Computed values

## ruthenium impurity at the Σ5 (210)[001] symmetric tilt boundary in fcc rhodium, 1.24 solute atoms per nm²
RPBE results
remark: the same calculation in r2SCAN missed its lab check
segregation energy from its most stable site in bulk Rh (negative if bound) (most stable site): -0.05 eV